Computed values

r2SCAN predicts that orthorhombic zirconium monosilicide in Cmcm has a resistivity ρ at 300 K of 21.4 uOhm cm. In the lab, ZrSi (orthorhombic) shows a resistivity of 49.4 μΩ cm.
PBEsol predicts that cubic intermetallic ZrNi4Cu in F-43m has a resistivity ρ at 300 K of 14.9 uOhm cm.
r2SCAN predicts that orthorhombic intermetallic VRh in Cmmm has a resistivity ρ at 300 K of 17.8 uOhm cm.
PBEsol predicts that FeB-type TiSi in Pnma has a resistivity ρ at 300 K of 19.6 uOhm cm. As measured, TiSi (Pnma) has a resistivity of 63 μΩ cm (298 K).